Computed values

crystal  symmetry  method  remark  formation energy from the elements [eV/atom]
Al2SeS  P2/m  r²SCAN  doubtful: it includes the strain energy of another functional's geometry  -0.9
Ti2Ir3Ga  P4/mmm  HSE  -  -0.9
Sc2PtCuAl4  Amm2  r²SCAN+SOC  -  -0.8
Ga5N2Sb3  R3m  PET-MAD-S 1.6 (machine-learned potential)  -  0.1